Simulation summary

Crystal; System; Functional; Remark; Thermodynamic threshold (T = 0 K) [eV]
gas-phase ion-pair formation e⁻ + SiPh(OMe) → SiPh⁺ + OCH3⁻ + e⁻; -; PBE0-D3(BJ)//ωB97X-D3(BJ); not checked against measurements; 9.66
gas-phase dissociative electron attachment e⁻ + CrO2HEt → Cr(O)HEt⁻ + O; -; PBE0-D3(BJ)//ωB97X-D3(BJ); "not checked against measurements; the double hybrid and the other functionals disagree"; 3.12
gas-phase ion-pair formation e⁻ + AlH(OEt) → AlH⁻ + OEt⁺ (rearranged) + e⁻; -; PBE0-D3(BJ)//ωB97X-D3(BJ); not checked against measurements; 9.44
the gas-phase dissociative ionization e⁻ + RuH4 → RuH3⁺ (rearranged) + H + 2 e⁻; -; B2GP-PLYP-D3(BJ)//ωB97X-D3(BJ); not checked against measurements; 10.67
the gas-phase dissociative ionization e⁻ + iPr-fmd → (CH3)2CHNCNCH(CH3)2 + H⁺ + 2 e⁻; parent molecule: the neutral radical of the N,N'-diisopropylformamidinato ligand; CCSD(T)//ωB97X-D3(BJ); not checked against measurements; 15.04
the gas-phase dissociative ionization e⁻ + PtCl → Pt⁺ + Cl + 2 e⁻; -; ωB97M-V//ωB97X-D3(BJ); not checked against measurements; 12.07
dissociative electron attachment to gas-phase SbF5 yielding F⁻ and SbF4; -; ωB97M-V//ωB97X-D3(BJ); "not checked against measurements; unsure, as CCSD(T) disagrees"; 0.80
the gas-phase dissociative ionization e⁻ + Mo(C6H6)(CO)2 → Mo(CO)2⁺ + C6H6 + 2 e⁻; -; ωB97M-V//ωB97X-D3(BJ); "not checked against measurements; far from the other functionals"; 9.58
the gas-phase dissociative electron attachment e⁻ + SbCl2(OMe) → SbCl(OMe) + Cl⁻; -; ωB97M-V//ωB97X-D3(BJ); not checked against measurements; -0.03
the gas-phase ion-pair formation e⁻ + BH2(SMe) → BH2⁺ + SMe⁻ + e⁻; -; PBE0-D3(BJ)//ωB97X-D3(BJ); not checked against measurements; 11.45
dissociative electron attachment to gas-phase IrOF3 yielding O⁻ and IrF3; -; ωB97M-V//ωB97X-D3(BJ); "not checked against measurements; unsure, as CCSD(T) disagrees"; 2.23
gas-phase negative ion formation via e⁻ + HfHCl2 → HfHCl⁻ + Cl; -; B2GP-PLYP-D3(BJ)//ωB97X-D3(BJ); not checked against measurements; 4.43
gas-phase dissociative ionization e⁻ + InMe2(iBu) → InMe2⁺ + iBu + 2 e⁻; -; r2SCAN-D4//ωB97X-D3(BJ); not checked against measurements; 8.18
the gas-phase ion-pair formation e⁻ + TiCl → Ti⁺ + Cl⁻ + e⁻; -; r2SCAN-D4//ωB97X-D3(BJ); not checked against measurements; 7.70
gas-phase negative ion formation via e⁻ + VO(NH2) → V(NH2)⁻ + O; -; B2GP-PLYP-D3(BJ)//ωB97X-D3(BJ); not checked against measurements; 5.91
gas-phase ion-pair formation e⁻ + AsH2(NHMe) → AsH(NHMe)⁺ + H⁻ + e⁻; -; CCSD(T)//ωB97X-D3(BJ); not checked against measurements; 9.13